First-principles data

At the r2SCAN level, rhombohedral lanthanum iridium oxide La6IrO12 (R-3) (remark: without LO-TO splitting) shows a maximum zone-center phonon frequency (no LO-TO splitting) of 674 1/cm.